Calculated properties

ordered In0.5Al0.5N [P3m1, #156]; DFT-PBE; crystal density 5.326 g/cm^3; mean NN distance 1.992 angstrom; unit cell dimension a 3.345 angstrom; c-axis length 16.40 angstrom; shortest In–X distance (X any atom) 2.107 angstrom
Co2ZnAs [Fm-3m, #225]; DFT-PBEsol; crystal density 9.213 g/cm^3; mean NN distance 2.472 angstrom; unit cell dimension a 5.709 angstrom; average nearest-neighbor distance at the 8-coordinate As site 2.472 angstrom
Zr3Sn3N8 [Imm2]; DFT-PBE; crystal density 6.388 g/cm^3; mean NN distance 2.133 angstrom; unit cell dimension a 6.444 angstrom; unit cell dimension b 6.491 angstrom; c-axis length 9.221 angstrom; Sn-site bond distance averaged over the first neighbor shell 2.185 angstrom
BiAlSb2 [P-4m2, #115]; DFT-PBEsol; crystal density 5.624 g/cm^3; mean NN distance 2.769 angstrom; unit cell dimension a 4.516 angstrom; c-axis length 6.941 angstrom; average nearest-neighbor distance at the 4-coordinate Bi site 3.033 angstrom
AuAsO2 [R-3m, #166]; DFT-PBEsol; crystal density 8.867 g/cm^3; mean NN distance 2.073 angstrom; unit cell dimension a 3.235 angstrom; c-axis length 18.84 angstrom; average nearest-neighbor distance at the 6-coordinate As site 2.167 angstrom
AuMg4As3 [P-6m2, #187]; DFT-PBEsol; crystal density 5.017 g/cm^3; mean NN distance 2.699 angstrom; unit cell dimension a 4.713 angstrom; c-axis length 8.930 angstrom; average nearest-neighbor distance at the 6-coordinate Au site 2.721 angstrom
ZrNiSi2 [Pmm2, #25]; DFT-PBEsol; crystal density 5.795 g/cm^3; mean NN distance 2.436 angstrom; unit cell dimension a 3.737 angstrom; unit cell dimension b 12.77 angstrom; c-axis length 4.949 angstrom; Zr-site bond distance averaged over the first neighbor shell 2.889 angstrom
spinel cadmium aluminate [Fd-3m, #227], -1.6% uniaxial strain along [001]; DFT-PBEsol; crystal density 5.192 g/cm^3; mean NN distance 1.955 angstrom; shortest O–neighbor distance in the first coordination shell 1.930 angstrom; longest O bond length in the first coordination shell 2.109 angstrom; average lateral strain 0.645 %
copper monotelluride [Fm-3m, #225]; r²SCAN+D3(BJ); crystal density 7.982 g/cm^3; mean NN distance 2.709 angstrom; unit cell dimension a 5.418 angstrom; shortest Cu–X distance (X any atom) 2.709 angstrom [expt.: CuTe (vulcanite, Pmmn): density = 7.1 g/cm³ (calculated from unit cell, X-ray)]
rock-salt LiCl [Fm-3m], -2% biaxial strain in the (001) plane; DFT-PBEsol; crystal density 2.226 g/cm^3; mean NN distance 2.482 angstrom; shortest Cl–neighbor distance in the first coordination shell 2.482 angstrom; longest Cl bond length in the first coordination shell 2.567 angstrom; ε⊥ (normal to the (001) plane) 1.395 % [expt.: unstrained LiCl (Fm-3m): density = 2.068 g/cm³ (single crystal, 295 K)]
tetragonal lead titanate; DFT-PBE; crystal density 7.162 g/cm^3; mean NN distance 1.993 angstrom; unit cell dimension a 3.842 angstrom; c-axis length 4.760 angstrom; average nearest-neighbor distance at the 12-coordinate Pb site 2.930 angstrom [expt.: density = 7.96 g/cm³, a = 3.897, c = 4.144 Å (tetragonal)]
L12 LaPd3; DFT-PBEsol; crystal density 10.57 g/cm^3; mean NN distance 2.941 angstrom; unit cell dimension a 4.159 angstrom; average nearest-neighbor distance at the 12-coordinate La site 2.941 angstrom [expt.: a = 4.233 Å (ordered Cu3Au type)]
In3GaNSb3 [Pmm2, #25]; DFT-PBEsol; crystal density 6.035 g/cm^3; mean NN distance 2.536 angstrom; unit cell dimension a 4.218 angstrom; unit cell dimension b 4.280 angstrom; c-axis length 12.09 angstrom; average nearest-neighbor distance at the 4-coordinate N site 2.314 angstrom
SbB5N6 [P-6m2, #187]; rVV10; crystal density 2.937 g/cm^3; mean NN distance 1.645 angstrom; unit cell dimension a 2.848 angstrom; c-axis length 20.91 angstrom; average nearest-neighbor distance at the 3-coordinate Sb site 1.645 angstrom
cubic barium zirconate, -0.75% biaxial strain in the (001) plane; DFT (LDA); crystal density 6.446 g/cm^3; mean NN distance 2.241 angstrom; shortest Zr–neighbor distance in the first coordination shell 2.065 angstrom; longest Zr bond length in the first coordination shell 2.088 angstrom; ε⊥ (normal to the (001) plane) 0.387 % [expt.: unstrained BaZrO3 (perovskite type, Pm-3m): density = 6.232 g/cm³ (X-ray cell volume)]
Tl2LaLuS4 [C2/m]; DFT-PBE; crystal density 6.379 g/cm^3; mean NN distance 2.836 angstrom; unit cell dimension a 15.26 angstrom; unit cell dimension b 4.106 angstrom; c-axis length 7.169 angstrom; β angle of the conventional unit cell 99.41 degrees